DFT results

Substitutional Y on the In site in indium monophosphide (InP) (neutral) was studied in DFT-HSE06, where its d(Y–P) for the 4 closest P atoms equals 2.68 Å and its Y–P bond-stretching force constant (4 nearest P neighbours) equals 6.4 eV/Å².